Simulation summary

r2SCAN + T-matrix gives In_C in 4H-SiC (4H phase, h site of the C sublattice, +1 charge state, spin moment 2 μB) (remark: not checked against measurements; the defect's scattering is probably a little low; a charged defect's resonance can depend on the cell's size; leaves out scattering by the defect's spin or reorientation) a lowest resonance frequency of phonon scattering from scattering phase shifts, sharp and broad resonances alike of 3.1 THz.